Computed values

At the ωB97X-D3(BJ) level, gaseous MoCl2Br⁻ (quintet, anion of: bromodichloromolybdenum) shows a shortest Mo-Cl distance (center to ligand) of 2.348 Å, a longest Mo-Cl distance (center to ligand) of 2.391 Å, a Mo-Br distance of 2.541 Å, a smallest Br-Mo-Cl angle of 113 degrees, a largest Br-Mo-Cl angle of 146 degrees and a Cl-Mo-Cl angle of 101 degrees.